[r2SCAN+rVV10] LaAg2Cl5 [C2/c, no. 15]: formation energy = -1.68 eV per atom